Calculated properties

Lu,Ta-codoped polar orthorhombic HfO2 (Pca2₁) with 6.25% Lu and 6.25% Ta on the cation sites, fully relaxed, one Hf28Lu2Ta2O64 SQS, uniform switching through the tetragonal P4_2/nmc structure
functional: LDA
remark: not checked against measurements
switching barrier: 71.5 meV per formula unit
energy of the reversed state relative to the start, with the dopants left in place: -2.6 meV per formula unit
spontaneous polarization (half the charge switched along c): 56.8 μC/cm²

reorganized amorphous Si3N4 network with fluorine and NH present, recoil ejection of H from the surface, topmost H, bonded to 1 surface N atom, initial velocity along the outward normal, 1.16 nm² supercell, T = 0 K
functional: r²SCAN molecular dynamics
remark: not checked against measurements; a learned potential made the glass
outward kinetic energy left to the H once it has escaped (estimated after a recoil of 5.804 eV): 0.25 eV
outward kinetic energy left to the H once it has escaped (estimated after a recoil of 7.373 eV): 1.94 eV

F at the Σ3 (112)[1-10] symmetric tilt grain boundary (coherent twin) in bcc Mo, interstitial, 2.74 solute atoms per nm²
functional: r²SCAN + Landauer transport
remark: this method missed its lab check on pure metals' clean boundaries; may not be converged
specific resistance added to the clean boundary's: 0.275 fΩ m²
specific resistance: 0.929 fΩ m²
mean electron reflection probability: 52.7 %
Landauer conductance per area: 0.5675 ×10¹⁵ S/m²

Ir(111) clean surface, reaction MoO2Cl2 → MoO2Cl* + Cl* (dissociative adsorption), 1.02 nm² supercell
functional: RPBE//r²SCAN+rVV10
remark: not checked against measurements
reaction energy (from the separated reactants to the product): -0.34 eV
reaction energy (from the separated reactants to the product, at the best site found): -0.38 eV

bond scission of adsorbed SiFCH3 that gives CH3* and SiF* on the Si-terminated (10-12) surface of TaSi2
functional: rev-vdW-DF2
remark: not checked against measurements
reaction energy (each species adsorbed separately): -0.31 eV

model native oxide of Mo: a-MoO3, 4.1 OH nm⁻², reaction C3H9Si* + H2 → C3H10Si + H* at a full inhibitor layer of (dimethylamino)trimethylsilane (bound by SiMe3(NMe2) + H* → SiC3H9* + C2H7N; 2.7 per nm²), surface cell area 1.46 nm²
functional: HSE06-D3(BJ)//r²SCAN+rVV10
remark: r2SCAN+rVV10 missed its lab check on layers' densities and losses; one patch of a glass that a learned potential made
activation barrier (from the adsorbed state): 2.36 eV
transition-state energy (relative to the separated reactants): 2.36 eV
reaction energy (from the separated reactants to the adsorbed products): 0.94 eV
reaction energy (from the separated reactants to the separated products): 1.53 eV
reaction energy (from the separated reactants to the separated products, with the surface annealed): 1.08 eV
desorption energy of the gaseous product: 0.59 eV

amorphous Al2O3 with 7.2×10¹⁴ OH/cm², Mo(CO)6 adsorbed on a full inhibitor layer of hexafluoroacetylacetone (enol) (bound by Hhfac + OH* → C5HO2F6* + H2O; 2.7 per nm²), 1.11 nm² periodic slab, gas held at 10 Pa
functional: transition-state theory on optB88-vdW//r²SCAN+rVV10
remark: not checked against measurements; one patch of a glass that a learned potential made; the slab has a lower form; with estimated vibrations
log10 of the equilibrium fractional coverage by the intact molecule, ignoring reactions (250 °C): -6.7

adsorbate-free Si(100) with p(2×2) dimer buckling, PH3 adsorbed, 1.18 nm² periodic slab, gas held at 10 Pa
functional: transition-state theory on rev-vdW-DF2//r²SCAN+rVV10
remark: this method missed its lab check on desorption
log10 of the equilibrium fractional coverage by the intact molecule, ignoring reactions (250 °C): -1.4

wet-etch step in which aqueous H2O2 breaks the Ge-O bond of the SiGe cluster model GeH2(SiH3)-OH while keeping its own O-O bond, 3 additional explicit H₂O, etchant at 1 mol L⁻¹, associative reaction path
functional: r²SCAN-D4/SMD//B3LYP-D4
remark: this method missed its lab check
Gibbs energy of the reactant complex relative to the separated reactants (25 °C): 13.8 kJ/mol
Gibbs energy of the first transition state relative to the separated reactants (Ge-O forms and 2 H transfers, 25 °C): 69.1 kJ/mol
Gibbs energy of the intermediate relative to the separated reactants (adduct, 25 °C): 68.7 kJ/mol
Gibbs energy of the second transition state relative to the separated reactants (Ge-O breaks and 2 H transfers, 25 °C): 70.9 kJ/mol
Gibbs energy of the product complex relative to the separated reactants (25 °C): 14.6 kJ/mol

interstitial H in amorphous Ga-Zn-O with an Ga/Zn atomic ratio of 5/1, averaged over sites
functional: DD-PBE0 + transition-state theory with r²SCAN prefactors
remark: a learned potential made the glass; not checked against measurements
log10 of the lowest-barrier hop's rate per second (charge +1, the proton moves to another O, at 100 °C): 4.3
log10 of the lowest-barrier hop's rate per second (charge +1, the proton moves to another O, at 250 °C): 6.8
log10 of the lowest-barrier hop's rate per second (charge +1, the proton moves to another O, at 400 °C): 8.2

gaseous Ta(NtBu)Br3, name: tribromo(tert-butylimido)tantalum
functional: ωB97M-V//ωB97X-D3(BJ)
remark: not checked against measurements
vertical ionization energy: 9.46 eV
adiabatic ionization energy: 9.01 eV
vertical electron affinity: 1.14 eV
adiabatic electron affinity: 1.49 eV
anion vertical detachment energy: 1.96 eV

gas-phase electron-impact dissociative ionization e + HfClBr2 → HfClBr⁺ + Br + 2e
functional: CCSD(T)//ωB97X-D3(BJ)
remark: not checked against measurements
thermochemical threshold energy at 0 K: 11.97 eV

amorphous InGaZnO4 of low density (5.24 g/cm³), O atom (bonded to 2 In and 1 Zn; 2.89 Å from the defect) at interstitial H (charge -1; as H on metal; nearest metals Zn at 1.6 Å, Zn at 1.7 Å, Ga at 3.0 Å, In at 3.1 Å and Zn at 3.1 Å)
functional: HSE06 on r²SCAN geometries
remark: such values missed their lab check; a learned potential made the glass; usually not the lowest form at this charge; includes a lasting rearrangement of the glass
quadrupole coupling C_Q of ¹⁷O: 5.42 MHz

the gas-phase ion-pair formation e⁻ + C2H3F → C2H3⁺ + F⁻ + e⁻, parent molecule: fluoroethylene
functional: ωB97M-V//ωB97X-D3(BJ)
remark: not checked against measurements
thermochemical threshold energy at 0 K: 10.47 eV

amorphous Ga-Zn oxide (Ga:Zn = 1:5), Zn atom (neighbours O at 1.85, 2.02 and 2.07 Å; H at 1.67 Å; nearest metal Ga at 2.75 Å; 1.67 Å from the defect) at interstitial H (charge 0; as H on metal; nearest metals Zn at 1.7 Å, Zn at 1.8 Å, Zn at 3.1 Å, Zn at 3.3 Å and Ga at 3.3 Å)
functional: r²SCAN
remark: a learned potential made the glass; the structure isn't a minimum in HSE06; this form is never the stable one in HSE06
net s spin on the atom (in its PAW sphere): 0.002 electrons
net p spin on the atom (in its PAW sphere): 0.013 electrons
net d spin on the atom (in its PAW sphere): 0.036 electrons

EtOH adsorbed on Ge(100)-(2×1), with one Cl on each dimer atom, intact molecule, surface coverage 0.78 nm^-2
functional: r²SCAN+rVV10
remark: not checked against measurements
adsorption energy (negative if bound): -0.43 eV

gaseous TiCl(OMe)⁺, cation of: chloro(methoxo)titanium
functional: ωB97M-V//ωB97X-D3(BJ)
ground-state spin multiplicity: 2

the gas-phase dissociative ionization e⁻ + BH2(OH) → BH2⁺ + OH + 2 e⁻
functional: B2GP-PLYP-D3(BJ)//ωB97X-D3(BJ)
remark: not checked against measurements
thermochemical threshold energy at 0 K: 14.62 eV

a-SiO2 surface at a coverage of 4.1 OH/nm², gain peak (mostly the rock of CH3 bonded to O) in the infrared difference spectrum (after less before, reacting groups only, field normal to the surface, 20 cm-1 line width) of the step O-H* + SiPh(OMe)3 → O-SiPh(OMe)2* + MeOH, 1.5 nm² surface cell
functional: r²SCAN+rVV10
remark: not checked against measurements; one small patch, and a learned potential made the glass; the product may have lower forms
infrared intensity gained (per cell, as that of one line of the same height): 28 km/mol

I41/amd TiO2 (anatase) as a freestanding (001) slab 6 cation layers thick, clean slab with optimized in-plane lattice vectors, areas as cleaved
functional: r²SCAN+rVV10
remark: not checked against measurements; the k-mesh can miss a band edge
electron affinity (from the bulk band edge, mean of both faces): 4.93 eV

gas-phase dissociative electron attachment e⁻ + HfCpBr → HfCp⁻ + Br
functional: r²SCAN-D4//ωB97X-D3(BJ)
remark: not checked against measurements; a ground state's spin is unsure
thermochemical threshold energy at 0 K: 4.39 eV

bare AlN(10-10) slab, etch step *AlCl2 + HCl(g) → *AlCl2-Cl + H (on 1 N) (HCl splitting its H-Cl bond; once the site has reacted with 2 HCl), cell area 0.93 nm²
functional: HSE06-D3(BJ)//r²SCAN+rVV10
remark: the reference surface relaxed to a lower form; the saddle covers only a later part of the step; the site starts with other ligands than the equation's
calculated gap of the thin slab with its surface states (at the transition state): 3.47 eV

gas-phase dissociative electron attachment e⁻ + SiI(OMe) → Si(OMe)⁻ + I
functional: CCSD(T)//ωB97X-D3(BJ)
remark: not checked against measurements
thermochemical threshold energy at 0 K: 2.62 eV

the transition state of the gas-phase protolysis MoO2Br2 + CH3OH → MoO2(CH3O)Br + HBr, singlet path
functional: ωB97X-D3(BJ)
H-Br distance (forming bond): 1.58 Å
H-Br Mayer bond order (forming bond): 0.66

a-InGaZnO (In:Ga:Zn = 1:3:6), Zn atom (bonded to 4 O; 3.45 Å from the defect) at an O vacancy holding one H (charge -1; as H on metal; the missing O was bonded to 1 Ga and 3 Zn; nearest metals Ga at 1.8 Å, Zn at 1.9 Å, Zn at 2.2 Å, Zn at 2.6 Å and Zn at 3.3 Å)
functional: LAK on r²SCAN geometries
remark: such values missed their lab check; a learned potential made the glass; metals trap two of the electrons, and in HSE06 such forms are almost never as stable as charge +1
quadrupole coupling C_Q of ⁶⁷Zn: 49.0 MHz

gas-phase dissociation InF3(NHMe2) → InF2(NHMe2) + F
functional: ωB97M-V//ωB97X-D3(BJ)
remark: not checked against measurements
bond dissociation energy at 0 K: 4.84 eV

reaction IrH(PF3)4(g) + 5/2 [AlI3]2(g) + 13 H2(g) → IrAl(s) + 4 AlF3(g) + 4 PH3(g) + 15 HI(g)
functional: rev-vdW-DF2
remark: this method missed its lab check, putting depositions too far uphill
electronic reaction energy: 6.96 eV
reaction free energy with each gas at 1 bar (200 °C): 0.63 eV
reaction free energy with each gas at 1 bar (300 °C): -0.57 eV
reaction free energy with each gas at 1 bar (400 °C): -1.72 eV

decomposition of chemisorbed or physisorbed CH3CH(CH3)NCHCH3 to surface-bound CH3CH(CH3)NCCH3 and H on Ni/Si-terminated NiSi(111)
functional: r²SCAN+rVV10//rev-vdW-DF2
remark: not checked against measurements
reaction energy (each species adsorbed separately): -0.13 eV

Si2N2O (amorphous), one triplet O2 molecule, diffusion bottleneck in a single cell, its center 1.54 Å from the closest atom of the guest-free glass, closest contact d(O–N) = 2.22 Å
functional: r²SCAN+rVV10
remark: not checked against measurements; a learned potential made the glass; the search can miss sites where the gas takes an electron or reacts; for the intact gas, which may also react with the glass; the gas reacts beyond the saddle
barrier to permeation (highest point of the easiest path through the glass, relative to the free gas): 3.38 eV
barrier to diffusion (highest point of the easiest path through the glass, relative to the lowest site): 3.08 eV
zero-point correction to the barrier to permeation: 0.06 eV

amorphous HfO2, reaction Hf-O + HCl → Hf-Cl + H-O of one molecule with one Hf-O bond, at one 2.12 Å bond picked as typical, with the attacked Hf bonded to 6 O, and the leaving O to 4 Hf at angles of 89°, 102° and 137° to the bond
functional: r²SCAN on r²SCAN+rVV10 geometries
remark: the same calculation in r2SCAN+rVV10 missed its lab check on reaction energies; a learned potential made the glass; other bonds change too; the search is unsure in glasses with a metal; the molecule falls apart with no barrier
reaction energy (from the free gas and the empty glass, negative if favourable): 2.05 eV

cleavage of the Si–C bond in Si(CH3)3-CH3, a molecular model of low-k organosilicate glass, by the OH⁻ ion in water, direct mechanism with no adduct intermediate, 3 additional explicit waters, etchant concentration 1 mol/L
functional: PBE0-D3(BJ)/SMD//B3LYP-D4
remark: this method missed its lab check
Gibbs energy of the reactant complex relative to the separated reactants (25 °C): 28.1 kJ/mol
Gibbs energy of the transition state relative to the separated reactants (Si-O forms, Si-C breaks and 2 H transfers, 25 °C): 182.9 kJ/mol
Gibbs energy of the product complex relative to the separated reactants (25 °C): -71.8 kJ/mol

amorphous In-Ga oxide (In:Ga = 1:1), In atom (bonded to 5 O at 2.07 to 2.20 Å), defect-free, quenched sample 2
functional: r²SCAN
remark: such values missed their lab check, which had only other elements; a learned potential made the glass
quadrupole coupling C_Q of ¹¹⁵In: 163 MHz
field-gradient asymmetry η: 0.62